At the GGA-PBE level, EuNa<sub>4</sub>Te<sub>3</sub> (I4/mcm) shows a net magnetic moment of 0.9 μB per atom.
According to r²SCAN, LiCaLaP2 (Cmc21) has a net magnetic moment of 0.0 μB per atom.